With GGA-PBEsol, we obtain for the (11-20) facet of Fe (iron) [P6/mmm, #191] (7.6 Å film) (remark: doubtful) a calculated band gap of 0.0 eV. Experimentally, bulk Fe (phase not stated) has a band gap of 0 eV (a metal, no gap).